Crystal & Space group & Theory & Tuned short-range Fock exchange fraction α [%] & Quadratic spread of the Wannier function used to tune the functional [Å²] \\
\hline
BaPo (barium polonide) & F-43m & an optimally tuned hybrid (PBE-based) & 42.4 & 3.60 \\
ordered Cs₀.₅Na₀.₅H & P4/nmm & an optimally tuned hybrid (PBE-based) & 42.9 & 2.38 \\
double perovskite strontium yttrium niobate & - & an optimally tuned hybrid (PBE-based) & 24.7 & 1.28 \\
LiInS2 & Cm & an optimally tuned hybrid (PBE-based) & 38.7 & 1.90 \\
antifluorite rubidium monoxide & Fm-3m & an optimally tuned hybrid (PBE-based) & 22.6 & 1.62 \\
Tl3BaCl5 & P4/nmm & an optimally tuned hybrid (PBE-based) & 40.9 & 1.89 \\
HgAg₂S₂ & C2/m & an optimally tuned hybrid (PBE-based) & 24.9 & 2.81 \\
Ba2ZnWO6 & Fm-3m & an optimally tuned hybrid (PBE-based) & 21.4 & 1.47 \\
HgSrO₂ & R-3m & an optimally tuned hybrid (PBE-based) & 24.8 & 1.40 \\
SrBa₂TeO₆ & R-3 & an optimally tuned hybrid (PBE-based) & 25.2 & 1.76 \\